We ran r2SCAN on ordered W0.5Mo0.5N (Pmm2) (uniaxially strained by +2% along [100]) and found that its calculated band gap is 0.00 eV.
We ran CHGNet 0.3.0 (machine-learned potential) on ordered Cd0.5Zn0.5Se (P-4m2) and found that its lowest optical phonon at the zone centre (negative if imaginary) is 37.97 cm⁻¹.
When ordered AlAs0.5Sb0.5 (P-4m2) is calculated with PET-MAD-S 1.6 (machine-learned potential), the formation energy is 0.06 eV/atom.
We ran LDA on 1T-PtS2 (P-3m1) (on the lattice of PtSe2) and found that its lowest optical phonon at the zone centre (negative if imaginary) is 256.0 cm⁻¹.